Calculated properties

crystal; case; theory; R_Si–F [Å]; Si–Si interatomic distance [Å]
gaseous Si2F6⁺; doublet, cation of: hexafluorodisilane; ωB97X-D3(BJ); 1.545; 2.713